DFT results

1. Li₃Ga (space group Fm-3m), -1.2% biaxial strain in the (110) plane: PET-OMat-S (machine-learned potential) cell volume per atom 15.7 A^3/atom
2. beryllium arsenide (Be₃As₂) (space group P6₃/mmc): r2SCAN meta-GGA ρ_calc 3.829 g/cm^3, mean distance to the closest neighbouring atom 2.230 Å, lattice parameter a 3.736 Å, unit-cell parameter c 12.69 Å, average distance from the As site to the atoms in its nearest-neighbour shell 2.277 Å
3. AuSeCl (space group P-1): rVV10 lowest optical-branch frequency at the BZ center (negative for an imaginary mode) 46.13 cm⁻¹
4. KGaSnS₄ (space group I-4): DFT (PBEsol) CBM effective mass 0.45 m₀